Simulation summary

* W3Mn (Cmmm): r2SCAN+rVV10 net magnetic moment μ 0.6 μB per atom
* HfCoPt2 (P4/mmm): PBEsol (remark: doubtful: it relaxed to a cell whose proportions differ from the given one's by over 8%) net magnetic moment μ 0.2 μB per atom
* Cs3CuF6 (P-1): HISS net magnetic moment μ 0.2 μB per atom
* FeRhSi2 (P4/mmm), at the lattice parameters of FeCoSi2: PBEsol net magnetic moment μ 0.2 μB per atom
* Ba2MnO2Cl2 (I4/mmm), at the lattice parameters of Sr2MnO2Cl2: LDA+U net magnetic moment μ 0.7 μB per atom
* MnPSe4 (P-1): HSE06 net magnetic moment μ 0.4 μB per atom
* FePtCu2 (P4mm), at the lattice parameters of FeNiCu2: PBEsol net magnetic moment μ 0.6 μB per atom
* VRhPtZn (I-4m2): r2SCAN+D3(BJ)-ATM net magnetic moment μ 0.2 μB per atom
* Ta5Fe (P4/mmm), +2.4% biaxial strain parallel to (100), zero out-of-plane strain: PBEsol net magnetic moment μ 0.1 μB per atom
* TiCrNiAl (F-43m), -1.2% [001] uniaxial strain: AM05+SOC net magnetic moment μ 0.4 μB per atom
* paramelaconite (Cu4O3): r2SCAN+D3(BJ)-ATM net magnetic moment μ 0.3 μB per atom
* CsKFeGeTe4 (I222): r²SCAN net magnetic moment μ 0.5 μB per atom
* Cs2MoF5 (P4/mmm): DSH (remark: not the ground state) net magnetic moment μ 0.4 μB per atom
* Ce2TiAlO6 (R-3): LDA net magnetic moment μ 0.3 μB per atom
* CoNiCu (I4mm): PBEsol net magnetic moment μ 0.7 μB per atom
* Ni2Pt (P-3m1): r²SCAN net magnetic moment μ 0.6 μB per atom
* Pd2FeAu (P4/mmm): MN15-L net magnetic moment μ 1.0 μB per atom
* Cs2NiF5 (P4/mmm): r²SCAN net magnetic moment μ 0.0 μB per atom
* Co7Al (Fm-3m): optB88-vdW net magnetic moment μ 1.2 μB per atom
* Fe3CoPd2 (P4/mmm): PBEsol net magnetic moment μ 1.8 μB per atom
* FeMg2 (Cmcm): PBEsol net magnetic moment μ 0.8 μB per atom
* CrP4 (chromium tetraphosphide) (Immm): vdW-DF-cx net magnetic moment μ 0.3 μB per atom
* NbRhCo3Ni (R3m): PBEsol net magnetic moment μ 0.8 μB per atom
* Co (cobalt) (Pm-3n): r2SCAN+rVV10 net magnetic moment μ 1.8 μB per atom; vs experiment: Co (fcc): saturation moment per atom = 1.75 μB (extrapolated from high-temperature measurements on pure Co, magnetization)